Calculated properties

Task: estimate the ωB97M(2) with measured sublimation enthalpies and rev-vdW-DF2's formation energy of the solid result for the reaction 1/2 [RhCl(PF3)2]2(g) + 3/2 Al(C2H5)3(g) → RhAl(s) + 1/2 Al(C2H5)Cl2(g) + 2 PF3(g) + 2 C2H4(g) + 2 C2H6(g) (remark: the same calculation in ωB97M-V missed its lab check).
Answer: ΔH_rxn(298 K) -1.86 eV

Q: What does ωB97M-V with measured sublimation enthalpies give for the reaction 1/2 [RuCl2(CO)3]2(g) + 2 HI(g) → Ru(s) + 3 CO(g) + I2(g) + 2 HCl(g) (remark: this method missed its lab check)?
A: The ΔH_rxn(298 K) is 1.94 eV.

Q: What does ωB97M(2) with measured sublimation enthalpies give for the reaction IrCp(CO)2(g) + 5 HCOOH(g) → Ir(s) + 12 CO(g) + 15/2 H2(g) (remark: the same calculation in ωB97M-V missed its lab check)?
A: The ΔH_rxn(298 K) is 8.45 eV.

Q: What does ωB97M-V with measured sublimation enthalpies and rev-vdW-DF2's formation energy of the solid give for the reaction 31 Ni(tmeda)Cl2(g) + 12 SiCl4(g) + 55 H2(g) → Ni31Si12(s) + 31 tmeda(g) + 110 HCl(g) (tmeda: tetramethylethylenediamine) (remark: this method missed its lab check)?
A: The ΔH_rxn(298 K) is 51.53 eV.

Q: What does CCSD(T) with measured sublimation enthalpies give for the reaction Rh(CH2CHCHCH2)Cp(g) + 1/2 CH3CH(CH3)OH(g) → Rh(s) + CpH(g) + 1/2 CH3C(CH2)OH(g) + CH2CHCHCH2(g)?
A: The ΔH_rxn(298 K) is 0.53 eV.

Task: estimate the CCSD(T) with measured sublimation enthalpies and rev-vdW-DF2's formation energy of the solid result for the reaction 3 IrCp(CO)2(g) + 5 SiH3N(CH3)2(g) → Ir3Si5(s) + 4 CpH(g) + 5 HCN(g) + 6 CO(g) + 31/2 H2(g).
Answer: ΔH_rxn(298 K) 7.54 eV

Task: estimate the ωB97M-V with measured sublimation enthalpies and rev-vdW-DF2's formation energy of the solid result for the reaction Ti(N(CH3)2)4(g) + 3/2 [Al(N(CH3)2)3]2(g) → Al3Ti(s) + 13 CH3NCH2(g) + 13/2 H2(g) (remark: this method missed its lab check).
Answer: ΔH_rxn(298 K) 19.71 eV

Task: estimate the ωB97M(2) with measured sublimation enthalpies result for the reaction Mo((CH3)3CN)2Cl2(g) + CH3CH2OH(g) → Mo(s) + 2 CH3C(CH3)NH(g) + CH3CHO(g) + C2H4(g) + 2 HCl(g) (remark: the same calculation in ωB97M-V missed its lab check).
Answer: ΔH_rxn(298 K) 3.36 eV

Task: estimate the CCSD(T) with measured sublimation enthalpies and rev-vdW-DF2's formation energy of the solid result for the reaction TaCl5(g) + 9/2 SiH3N(CH3)2(g) → TaSi2(s) + 9/2 CH3NCH2(g) + 5/2 SiCl2(g) + 9 H2(g).
Answer: ΔH_rxn(298 K) 7.56 eV

Q: What does ωB97M-V with measured sublimation enthalpies and rev-vdW-DF2's formation energy of the solid give for the reaction Co(EtCp)2(g) + 2 SiH2Cl2(g) → CoSi2(s) + 2 cyclo[C(CHCH3)CHCHCHCH](g) + H2(g) + 4 HCl(g) (remark: this method missed its lab check)?
A: The ΔH_rxn(298 K) is 3.10 eV.

Q: What does ωB97M-V with measured sublimation enthalpies and rev-vdW-DF2's formation energy of the solid give for the reaction Ni(CH2CHCH2)Cp(g) + 2 SiH4(g) → NiSi2(s) + 8/5 CpH(g) + 21/5 H2(g) (remark: this method missed its lab check)?
A: The ΔH_rxn(298 K) is -2.25 eV.

Task: estimate the CCSD(T) with measured sublimation enthalpies and rev-vdW-DF2's formation energy of the solid result for the reaction Pt(MeCp)(CH3)3(g) + SiH2I2(g) → PtSi(s) + cyclo[C(CH2)CHCHCHCH](g) + 3/2 C2H4(g) + 2 H2(g) + 2 HI(g).
Answer: ΔH_rxn(298 K) 0.80 eV